At the r2SCAN + spin-orbit coupling level, CuSnIrS₄ (space group Imma) (remark: The undoped crystal's own electrons and holes change the coefficient by 10 μV/K or more up to 10¹⁹ per cm³ at 900 K, and the second set's often at heavier doping and lower temperature too. Those values hang on the gap, and on giving electrons and holes the same relaxation time. r2SCAN usually makes a gap too narrow. HSE06 gives these bands a gap of 1.54 eV) shows a undoped Seebeck coefficient (600 K) of -311 μV/K and a undoped Seebeck coefficient (900 K) of -323 μV/K.
According to r2SCAN meta-GGA, ZnO (space group P3m1) has a calculated non-polar reference's band gap of 1.57 eV.